CaAgAsO4 (space group Cmcm), Si substituting for As, 1 in 4 by HSE06 => computed widest gap near the Fermi level 2.579 eV, computed gap between filled and empty levels 0.000 eV, net spin moment of the cell 1 μB, largest spin moment on one atom 0.131 μB
V3Ta3Si2 (space group #155) by HSE06 => density of states within about 0.4 eV of the Fermi level 0.912 states/eV per atom, highest zone-centre vibration of the computed cell 310.9 cm⁻¹, energy of mixing from V3Si and Ta3Si in the Pm-3n structure 41.00 meV/atom
La2BiS (space group R-3m), (10-10) surface, 7.6 Å film by r²SCAN+SOC (remark: doubtful: it includes the strain energy of another functional's geometry) => surface energy 0.99 J/m²
MgZn2SSe2 (space group I-4m2) by HSE06 => computed smallest direct gap 2.958 eV, hole mass (harmonic mean over directions) 0.401 m_e
Ir2VTiY (space group #22) by PBEsol (remark: doubtful: it relaxed to a cell whose proportions differ from the given one's by over 8%) => computed band gap 0.00 eV
Bi2NiAu (space group #164), neutral bismuth-on-nickel antisite (BiNi), 36-atom cell, from the pure elements by r2SCAN (remark: doubtful) => formation energy 1.88 eV
Au2MgCa (space group #123), (110) slab, 12.1 Å film by r2SCAN => work function 3.34 eV
ZnHgS2 (space group #8), (010) slab, 9.8 Å film by HSE06 => computed smallest direct gap 2.187 eV
MgFr2F4 (space group #139), (100) slab, 4.2 Å film by HSE06 => computed smallest direct gap 6.661 eV
Sc5Y3N8 (space group #12), neutral interstitial scandium (Sc_i), 32-atom cell, from the pure elements by SevenNet-0 (machine-learned potential) => formation energy 3.58 eV
Cd3Mg2S5 (space group #160) by r2SCAN => lattice constant a 4.097 Å, lattice constant c 50.13 Å
Ba2CdAsBi (space group #36), (100) slab, 4.7 Å film by PBEsol => surface energy 0.58 J/m²